Calculated properties

Within r2SCAN, an O atom (bonded to 1 Ga and 2 Zn at 1.82 to 1.98 Å) in low-density amorphous InGaZnO$_{4}$ (5.53 g/cm³) (pristine, quenched model 7) (remark: such values missed their lab check; a learned potential made the glass) is found to have a ¹⁷O C_Q of 5.61 MHz and a η (EFG) of 0.18.